formula & system & functional & remark & fragmentation energy, N → 4 + 2 atoms, both fragments adsorbed [eV] \\
\hline
Cu_6 cluster on Si(110):H with each top-layer Si atom bonded to one H & lowest form found, unreacted with the surface & rev-vdW-DF2 & the same calculation in r2SCAN+rVV10 missed its lab check; includes a change of depth between the clusters; a larger cell may hold a lower, longer shape; rests on an intact structure that is metastable against reacting with the surface & 1.57 \\